Computed values

Formula	Method	Remark	Migration energy of the substitutional molybdenum–ruthenium vacancy complex [eV]
Mo diffusion in bulk hcp Ru	r²SCAN	this method missed its lab check	2.45